First-principles data

crystal	space group	method	result
Y2PdGa	P21/m	r²SCAN	reflectance at 450 nm 41 %; reflectance at 550 nm 53 %; reflectance at 633 nm 59 %; reflectance at 650 nm 60 %
RbLuMgS3	Cmcm	r2SCAN+rVV10	hole eff. mass (b direction) 1.4 m_e; hole effective mass along a 2.0 m_e; c-axis hole effective mass 11 m_e
Hg2OI	C2/c	r2SCAN with spin–orbit coupling	spin-splitting energy ΔE (VB) 0.00 meV; linear spin-splitting coefficient for holes 0.00 eV Å; magnitude of the conduction-band spin splitting 0.00 meV; spin-splitting parameter α of the conduction band 0.00 eV Å
Mg4In3Sn2	P-1	r²SCAN	elastic constant C24 -7.2 GPa; elastic constant C25 0.2 GPa; elastic constant C26 -0.3 GPa; elastic constant C34 1.6 GPa; elastic constant C35 0.2 GPa; elastic constant C36 1.1 GPa
La2Pt3CuAs4	P-4m2	r²SCAN	wavelength at the reflectance minimum 650 nm; reflectivity at the dip wavelength 41 %
K6SrI8	Fm-3m	r2SCAN+rVV10	ΔE_f -1.74 eV atom⁻¹
Ta4FeSi3	I4/mcm	r²SCAN	mean Ta Bader volume 14.7 Å³; mean Fe Bader volume 12.0 Å³; mean Si Bader volume 16.2 Å³
Rb2Cu2PuSe4	C2/m	r2SCAN+rVV10	electron effective mass m_n* (density of states) 8.4 m_e; electron effective density of states (Nc) at room temperature 6.1e+20 cm^-3; energy separation to the next conduction band of the same spin 0.04 eV; effective mass of a hole (m*_h) 1.5 m_e; m_dh* 3.8 m_e; effective density of states for holes at room temperature 1.9e+20 cm^-3
TiNbMoMn	F-43m	r²SCAN	unscreened intraband plasma energy 4.29 eV; lowest plasmon energy 10.19 eV; plasmonic quality factor −ε_1/ε_2 at 633 nm 0.23; absorptance averaged over the solar spectrum in the opaque limit 35 %; VLT (10 nm film) 18 %; average interband ε₂ between 800 and 2500 nm 59
Ca2Au3Al4Si2	Cmmm	r²SCAN	electronic density of states at the Fermi level N(E_F) 0.34 per eV per atom
Li3Ni4SbO8	C2/m	r2SCAN+U	effective mass of electrons 0.49 m_e
K3BiPu2O9	Cm	HSE06	calculated energy band gap 2.01 eV